Computed values

Crystal  Case  Method  Remark  Equilibrium charge state over the entire bandgap of amorphous InGaZnO$_4$ [e]
interstitial H near the a-Al$_2$O$_3$/a-InGaZnO$_4$ interface  site in a-InGaZnO$_4$ at 0.5 Å from interface no. 1, bound to 1 O in the +1 state and to 1 Ga plus 1 Zn in the -1 state  HSE  one site in one model; shallow levels aren't counted  1
oxygen vacancy (V_O) close to the interface between amorphous SiO$_2$ and amorphous InGaZnO$_4$ (model 2)  z = 0.5 Å into a-InGaZnO$_4$ (z = 0 at interface 2), bonding neighbors: 2 In, 1 Si  r²SCAN  one site in one model; shallow levels aren't counted; the defect moves or rebonds away from this site; a lower structure may be missing  2
interstitial H near the a-HfO$_2$/a-InGaZnO$_4$ interface  site in a-InGaZnO$_4$ at 5.4 Å from interface no. 2, coordinated by 1 O in the +1 state and by 1 O in the -1 state  r²SCAN  one site in one model; shallow levels aren't counted; its depth differs with its charge  1